Calculated properties

1. tetragonal BFeY in P4/nmm, tetragonal: r²SCAN (remark: doubtful: it relaxed to a cell whose proportions differ from the given one's by over 8%) formation energy -0.32 eV/atom
2. In5GaSe8 in I-4: OFR2 (remark: doubtful: it includes the strain energy of another functional's geometry) formation energy -0.53 eV/atom
3. tetragonal O3SnZr in P4mm, tetragonal: r²SCAN formation energy -2.64 eV/atom
4. hexagonal As2Sc3Te in P63/mmc, hexagonal: GGA-PBEsol formation energy -1.42 eV/atom
5. tetragonal GeP4TiZn2 in I-4, tetragonal: SevenNet-0 (machine-learned potential) formation energy -0.30 eV/atom
6. trigonal Pt2S2Se4Ti in P3m1, trigonal: vdW-DF3-opt1 (remark: doubtful: it includes the strain energy of another functional's geometry) formation energy -0.71 eV/atom
7. trigonal ordered Mg0.125Cd0.5Zn0.375Te in P3m1, trigonal: HSE formation energy -0.63 eV/atom
8. orthorhombic FeMnSn in Pnma, orthorhombic: BEEF-vdW (remark: doubtful: it includes the strain energy of another functional's geometry) formation energy 0.12 eV/atom
9. In8As7Sb in P-4m2: GGA-PBEsol formation energy -0.17 eV/atom
10. tetragonal ordered Mg0.6Hg0.4Te in I-4m2, tetragonal: HSE (remark: doubtful: it includes the strain energy of another functional's geometry) formation energy -0.73 eV/atom
11. rhombohedral ordered Hg0.25Zn0.75S0.75Te0.25 in R3m, rhombohedral: PET-OMat-S (machine-learned potential) formation energy -0.52 eV/atom
12. monoclinic CaFO in C2/m, monoclinic: PBEsol+D3(BJ)-ATM formation energy -3.07 eV/atom
13. Na2CaBr4 in I4/mmm: HSE formation energy -1.83 eV/atom
14. triclinic AgBr12Sb2 in P-1, triclinic: r2SCAN+D3(BJ) formation energy -0.61 eV/atom
15. KRhS2 in R3m: RPA@r2SCAN formation energy -0.96 eV/atom
16. tetragonal Au2Mg3Pt in P4/mmm, tetragonal: OFR2 formation energy -0.66 eV/atom